r²SCAN gives the (0001) face of K2TeO3 in P-3 an ionization potential of 4.23 eV.